When a Si DB backed by three O atoms near the Si(110)/SiO2 interface (4.3 Å into the amorphous SiO2 from interface 2, total charge 0, reaction: Si-H + H′2 → Si-H′ + HH′) is calculated with hybrid DFT (HSE06) (remark: one path at one site in one model; a doubtful saddle; an unconfirmed saddle; this method missed its lab check), the ΔE_TS relative to a lone neutral passivated DB and H2 gas is 2.73 eV.
When an Hf3≡O• dangling bond near the a-HfO2/1L WS2 interface (1.8 Å into the amorphous HfO2 from interface 1, total charge 0, reaction: O-H + H′2 → O-H′ + HH′) is calculated with HSE06+D3(BJ) (remark: one path at one site in one model; an end point may not be fully relaxed; more than one step, with one saddle converged; not checked against measurements), the ΔE_TS relative to a lone neutral passivated DB and H2 gas is 0.99 eV.